gamma titanium aluminide, (110) surface orientation, [1-10] transport direction, no grain boundaries, purely diffuse surface scattering
functional: r²SCAN + a Boltzmann size-effect model
remark: not checked against measurements; its bulk resistivity comes from a calculation that missed its lab check
thin-film resistivity at 295 K and 5 nm thickness: 22.9 micro-ohm cm
thin-film resistivity at 295 K and 10 nm thickness: 18.6 micro-ohm cm
thin-film resistivity at 295 K and 20 nm thickness: 16.3 micro-ohm cm

CCC/Mo(111) adsorption system
functional: RPBE//rev-vdW-DF2
remark: the same calculation in rev-vdW-DF2 missed its lab check; some starts fell apart, so it may be short-lived
ΔE_form (ref. CH4(g) and H2(g)): 4.74 eV

the gas-phase dissociation SiI(NMe2) → SiI + NMe2
functional: ωB97M-V//ωB97X-D3(BJ)
remark: not checked against measurements
ΔE_diss(0 K): 3.96 eV

HfCl4 adsorbed on α-cristobalite SiO2(101) with 4.9 single silanols per nm², coverage 0.61 per nm², intact
functional: RPA+rSE@PBEsol//r²SCAN+rVV10
remark: not checked against measurements
adsorbate binding energy Eb (more negative = stronger binding): -1.18 eV

gaseous SiMe2Et⁻, singlet, anion of: ethyldimethylsilicon
functional: ωB97X-D3(BJ)
distance from central Si to ligand C: 1.951 Å
minimum C-Si-C angle: 97 deg
maximum C-Si-C angle: 98 deg

reaction Rh(hfac)* + O* → Rh* + CF3C(O)2CHC(CF3)O* on Rh(211), hfac: hexafluoroacetylacetonate
functional: harmonic transition-state theory on optB88-vdW//rev-vdW-DF2
remark: the same calculation in rev-vdW-DF2 missed its lab check on barriers
base-10 logarithm of the per-site forward rate constant in s⁻¹ at 200 °C and unit coverages: -4.0
base-10 logarithm of the per-site forward rate constant in s⁻¹ at 300 °C and unit coverages: -1.0
base-10 logarithm of the per-site forward rate constant in s⁻¹ at 400 °C and unit coverages: 1.1
300 °C reverse rate constant per site at unit coverages, log10(k/s⁻¹): 8.3

nickel disilicide (Fm-3m), Ge_Si–V_Si, at the global minimum of its migration energy profile
functional: RPBE
remark: not checked against measurements
relaxation volume ΔV_rel: -6.6 Å^3

amorphous In-Ga-Zn-O (In:Ga:Zn = 1:1:4), Ga atom (bonded to 4 O; 3.73 Å from the defect) at an O vacancy holding two H (charge +2; as one H on metal and a hydroxyl; the missing O was bonded to 4 Zn; nearest metals Zn at 2.0 Å, Zn at 2.3 Å, Zn at 2.3 Å, Zn at 2.3 Å and Zn at 3.5 Å)
functional: DFT-r2SCAN
remark: not checked against measurements; a learned potential made the glass; without the cell's charged background, about 0.2 eV higher per unit of positive charge; with the core hole its sign may differ
Ga 1s BE shift (initial state only) vs. mean Ga BE of the defect-free film: -0.29 eV
ΔEB(Ga 1s, initial state) with respect to the same site in the defect-free cell: 0.03 eV